First-principles data

GGA-PBEsol predicts that MgZnAl intermetallic (space group Cmcm, #63) has a lowest optical phonon at the zone centre (negative if imaginary) of 88.65 cm⁻¹, an electron-phonon coupling constant λ of 0.525 and an electrons' mean free path at 300 K of 11.04 nm. r²SCAN gives Cu$_3$Ag intermetallic (space group P-6m2, #187) a resistivity from phonons at 300 K (in the basal plane) of 2.979 μΩ cm, a resistivity from phonons at 300 K (along c) of 3.052 μΩ cm, an electron-phonon coupling constant λ of 0.200 and an electrons' mean free path at 300 K of 26.31 nm. GGA-PBEsol gives calcium cobalt platinum nitride (Ca$_2$CoPtN) (space group P4/mmm, #123) a density of states within about 0.2 eV of the Fermi level of 0.481 states/eV per atom, a shear modulus (Hill average) of 45.83 GPa, a Young's modulus (Hill average) of 119.0 GPa, an elastic constant C11 of 153.8 GPa, an elastic constant C12 of 32.51 GPa and an elastic constant C13 of 57.66 GPa. r2SCAN+D3(BJ) gives AlGa$_2$SbO$_7$ (space group Cm, #8) an electron effective mass of 0.38 m_e. vdW-DF-cx predicts that Zr2Nb (space group I4/mmm) has a volume of 20.4 Å³/atom. GGA-PBEsol predicts that Ca$_3$MgAg$_2$ intermetallic (space group P4/mmm, #123) has a density of states within about 0.2 eV of the Fermi level of 0.810 states/eV per atom, a shear modulus (Hill average) of 14.90 GPa, a Young's modulus (Hill average) of 38.96 GPa, an elastic constant C11 of 54.54 GPa, an elastic constant C12 of 23.24 GPa and an elastic constant C13 of 28.02 GPa. PET-MAD-S 1.6 (machine-learned potential) gives Ti$_3$Mo$_3$Ge$_2$Si (space group P-62m, #189) (+2% uniaxial strain along [0001]) a volume of 15.6 Å³/atom. rev-vdW-DF2 gives potassium rhodium telluride (KRhTe$_2$) (space group P-3m1, #164) an elastic Debye temperature of 224.2 K. HSE predicts that Ca$_2$Rh$_3$Ni intermetallic (space group R-3m, #166) has a theoretical band gap of 0.00 eV. r²SCAN gives Sb2AlP2As (space group P-3m1) (remark: without LO-TO splitting) a highest zone-center phonon of 251 cm-1. DFT-LDA predicts that chalcopyrite BeGeN$_2$ has a volume of 9.1 Å³/atom. GGA-PBEsol predicts that SrIn2H2 (space group P-3m1) has a bulk modulus of 40 GPa.